DFT results

Formula, Symmetry, System, Theory, Remark, Result
In1 Ta3, P4/mmm, -, DFT-LDA, -, cell volume per atom 17.9 A^3/atom
Hf1 Ir1 Sn1, F4̄3m, -, PET-OMat-S (machine-learned potential), -, cell volume per atom 21.5 A^3/atom
Sn2PbSi, C2, -, DFT (r2SCAN), -, Debye temperature Θ_D from the average sound velocity 215.0 K
Ca2 Ge2 La4 N1 O1, I4/mmm, -, DFT (PBEsol), -, bulk elastic modulus 74 GPa
Fe2 Ga1 V1, P4/mmm, -, DFT (r2SCAN), without LO-TO splitting, highest phonon wavenumber at q = 0 (without LO–TO splitting) 333 1/cm
Ca2 Hg1 N1 Sb1, P4/mmm, -, PET-MAD-S 1.6 (machine-learned potential), -, "C44 39.97 GPa; Poisson's ratio (Voigt–Reuss–Hill average) 0.253; speed of sound (longitudinal, polycrystalline) 4.231 km/s; shear sound speed (polycrystalline) 2.434 km/s; Debye temperature Θ_D from the average sound velocity 288.2 K"
Ag1 Nb5, Cmmm, +3% uniaxial strain along [100], DFT (PBEsol), without LO-TO splitting, highest phonon wavenumber at q = 0 (without LO–TO splitting) 231 1/cm
Al1 Lu1 O8 Ta2, Cmmm, -, r2SCAN+rVV10, -, direction-averaged hole mass m_h (harmonic mean) 2.975 mₑ
Mo2 Si8 V1 W1, Pmmm, -, PET-OMat-S (machine-learned potential), -, bulk elastic modulus 198 GPa
Hf1 Se2 Te2 Zr1, P2/m, -, r2SCAN+rVV10, -, ΔH_f -1.28 eV/atom
zinc-blende gallium antimonide, F4̄3m, -, DFT (PBEsol), -, cell volume per atom 28.5 A^3/atom
Au1 Cu1 In4, P4/mmm, +0.5% biaxial strain in the (110) plane, hybrid DFT (HSE06), -, frequency of the lowest Γ-point optical mode (negative values denote imaginary frequencies) 64.77 1/cm